When Mo$_{5}$Ag (P2/m) is calculated with MACE-MPA-0 (machine-learned potential) (remark: without LO-TO splitting), the top zone-centre optical mode is 189 cm^-1.
When CdZn$_{3}$S$_{3}$Te (P3m1) is calculated with HSE06@PBE, the computed E$_{g}$^dir is 1.034 eV.
When CuBiBr$_{4}$ (Cmmm) is calculated with HSE06 hybrid DFT, the computed bandgap is 1.82 eV.
We ran PET-OMat-S (machine-learned potential) on Na5Cl4Br (R-3m) (+1.2% biaxial strain in the (11-20) plane) and found that its atomic volume is 24.4 Å3/atom.
We ran GGA-PBEsol on t-zirconium dioxide (+1.5% uniaxial deformation along [110]) and found that its energy relative to the unstrained structure is 3.192 meV atom⁻¹ and its uniaxial normal stress (compression negative) is 6.238 GPa.
When CuGaAsCl (I2$_{1}$2$_{1}$2$_{1}$) (under 8 GPa pressure) is calculated with GGA-PBE, the distance from As to its farthest first-shell neighbor is 2.335 Å and the ΔV/V$_{0}$ is -14.58 %.
We ran GFN1-xTB (tight binding) on In3P2As (P3m1) (-1% biaxial strain in the (0001) plane) and found that its energy relative to the unstrained structure is 1.860 meV atom⁻¹ and its avg. in-plane stress (+ = tension) is -1.125 GPa.
We ran CHGNet 0.3.0 (machine-learned potential) on YbReMnSb$_{2}$ (P3m1) (under 4 GPa pressure) (remark: doubtful: it relaxed to a cell whose proportions differ from the given one's by over 8%) and found that its atomic volume is 21.5 Å3/atom.